[RPBE ΔSCF on r2SCAN+rVV10 geometries] clean NiSi(010) (Pnma setting, b the shortest axis), surface Ni atom (bonded to 4 Si, and to C of the adsorbate; 0.1 Å above the adsorbate-free surface's top heavy atom) beside intact adsorbed CpH, adsorbate coverage of 0.89 per nm² (remark: its lab check passed, but had no case like this; the thin slab distorts; the surface is metastable, as it has a lower form): EB(Ni 2p3/2) − EB(substrate Ni 2p3/2) = -0.80 eV